Calculations on an In atom (bonded to 5 O and 1 H; to 6 O without the defect; 1.91 Å from the defect) at an O vacancy holding one H (charge -1; as H on metal; the missing O was bonded to 1 In, 1 Ga and 1 Zn; nearest metals Zn at 2.0 Å, In at 2.1 Å, Ga at 2.2 Å, Ga at 2.6 Å and Ga at 2.9 Å) in amorphous InGaZnO4 with DFT-r2SCAN (remark: such values missed their lab check, which had only other elements; a learned potential made the glass; it may ionize in a larger cell; metals trap two of the electrons, and in HSE06 such forms are almost never as stable as charge +1) yield a ¹¹⁵In quadrupole coupling C_Q (eQV_zz/h) of 272 MHz and a quadrupole asymmetry parameter η of 0.28.